orthorhombic TiAu6Al2 (space group Fmmm)
functional: r2SCAN meta-GGA
3d orbital population per Ti atom (occupied states): 2.9
EF-referenced center of mass of the occupied Ti 3d partial DOS: -2.42 eV
5d orbital population per Au atom (occupied states): 9.6
EF-referenced center of mass of the occupied Au 5d partial DOS: -5.33 eV
3p orbital population per Al atom (occupied states): 2.5
EF-referenced center of mass of the occupied Al 3p partial DOS: -4.62 eV

orthorhombic NdCoAl4 (space group Pmma)
functional: r2SCAN meta-GGA
heat of formation: -0.51 eV per atom

C13H15N3S (space group Cc)
functional: r²SCAN+rVV10
2p orbital population per C atom (occupied states): 2.9
centre of gravity of the occupied C 2p states with respect to the top of the valence band: -5.31 eV
1s orbital population per H atom (occupied states): 0.7
centre of gravity of the occupied H 1s states with respect to the top of the valence band: -6.01 eV
2p orbital population per N atom (occupied states): 3.0
centre of gravity of the occupied N 2p states with respect to the top of the valence band: -4.96 eV

Ti2RhGe2 (space group C2/m)
functional: r2SCAN meta-GGA
ρλ product along the least favorable axis: 20.2 ×10⁻¹⁶ Ω m²

orthorhombic RbAgNpS3 (space group Cmcm)
functional: r²SCAN+rVV10
hull distance: 0.0 meV atom⁻¹
E_coh per atom: 4.46 eV per atom
volumetric mass density: 5.71 g/cm^3
formation energy with SOC: -1.431 eV per atom

MnPtZn2 (space group I4/mmm)
functional: r2SCAN meta-GGA
ε′(633 nm): 5.3
imaginary part of the relative permittivity at 633 nm: 27

Ca5Sn2As6 (space group Pbam)
functional: r²SCAN+rVV10
principal component of the electric field gradient at the tin site: -5.29 ×10²¹ V/m²
Sn-site field-gradient asymmetry parameter: 0.08

monoclinic Ba3PtAu (space group C2/m)
functional: r2SCAN meta-GGA
Ba 5d contribution to N(EF) in states per eV per Ba atom: 0.69
Pt 5d contribution to N(EF) in states per eV per Pt atom: 0.094
Au 5d contribution to N(EF) in states per eV per Au atom: 0.026

orthorhombic Sn2O(CO3) (space group P2_12_12_1)
functional: r2SCAN meta-GGA
V/N: 16.4 Å3/atom

tetragonal Lu2MoO6 (space group I-42m)
functional: HSE06 hybrid DFT
calculated smallest direct band-gap energy Eg,dir: 5.11 eV
calculated E_gap with SO coupling: 4.84 eV
calculated lowest direct bandgap including spin-orbit interaction: 5.08 eV

monoclinic SrCu2F6 (space group C2/m)
functional: HSE06 hybrid DFT
calculated electronic band gap: 4.90 eV

triclinic RbC2N7O6 (space group P-1)
functional: r²SCAN shifted to the HSE06 gap
lowest photon energy with direct absorption coefficient α_dir ≥ 1 μm⁻¹: 4.06 eV
calculated absorption onset relative to the band gap: 0.16 eV
lowest photon energy with direct absorption coefficient α_dir ≥ 10 μm⁻¹: 4.37 eV
direct optical absorption coefficient α at λ = 589 nm: 0.00 per μm
ideal PCE at 0.5 μm absorber thickness (direct transitions only): 0.0 %